The recoil ejection of N from the surface of bare TiN(100) (kick 25° from the outward normal at a random open azimuth to the N atom, which has 5 N-Ti bonds to the surface and is outermost, 0.71 nm² cell at 0 K) was studied in DFT (r2SCAN), where its mean length of its N-Ti bonds to the surface (before the kick) equals 2.13 Å, its atoms-in-molecules (AIM) charge on the kicked N before the impulse equals -1.74 e and its avg. Bader charge (bonded Ti neighbors, pre-kick) equals 1.76 e.